Relaxed structures from a DFT study of one O atom on free-standing graphene with a four-atom hole (one C and its three neighbours)

They can include metastable forms, forms that only their symmetry keeps from distorting, and reference structures, such as a clean host or a free molecule. Many lattices were held, and may come from another functional. Learned potentials proposed many of the starting structures, and made any amorphous part.

A sheet (68 C and 1 O atoms), relaxed in r2SCAN+rVV10:
69
Lattice="14.7365 0 0 -7.3683 12.7622 0 0 0 14" pbc="T T F"
C 2.336 1.223 0.001
C 12.395 1.226 0.001
O -0.003 1.428 0.002
C 4.881 1.386 0.001
C 7.367 1.41 0.001
C 9.851 1.388 0.001
C 3.61 2.026 0.001
C 11.121 2.029 0.001
C 1.195 2.069 0.002
C 6.125 2.116 0.001
C 8.608 2.118 0.001
C 13.538 2.072 0.002
C -1.231 3.493 0.002
C 1.227 3.492 0.002
C 3.66 3.48 0.001
C 6.137 3.544 0.001
C 8.596 3.544 0.001
C 11.073 3.482 0.002
C -0.001 4.21 0.002
C 2.455 4.215 0.002
C 4.9 4.24 0.001
C 9.832 4.241 0.001
C 12.278 4.216 0.002
C 7.366 4.273 0.001
C -2.47 5.649 0.002
C -0.001 5.627 0.003
C 2.466 5.649 0.002
C 4.923 5.69 0.001
C 7.367 5.719 0.001
C 9.81 5.691 0.002
C -1.233 6.345 0.003
C 1.231 6.345 0.003
C 3.694 6.39 0.002
C 11.04 6.391 0.002
C 6.154 6.454 0.001
C 8.58 6.455 0.001
C -3.702 7.824 0.002
C -1.229 7.765 0.003
C 1.228 7.765 0.003
C 3.701 7.824 0.002
C 6.172 7.929 0.001
C 8.562 7.929 0.001
C -2.452 8.485 0.002
C 0 8.476 0.003
C 2.451 8.485 0.002
C -4.928 8.593 0.002
C 4.926 8.591 0.001
C 7.368 8.75 0.001
C -2.436 9.898 0.002
C 0 9.901 0.002
C 2.436 9.899 0.001
C -4.912 10.022 0.002
C 4.911 10.021 0.001
C 7.368 10.408 0.001
C -3.634 10.605 0.001
C -1.217 10.617 0.002
C 1.216 10.617 0.001
C 3.634 10.606 0.001
C -5.979 11.004 0.001
C 5.982 10.998 0.001
C -3.704 12.003 0.001
C -1.234 12.036 0.001
C 1.231 12.036 0.001
C 3.701 12.006 0.001
C -5.043 12.482 0.001
C 5.036 12.491 0.001
C -2.479 12.737 0.001
C 2.476 12.739 0.001
C -0.001 12.75 0.001
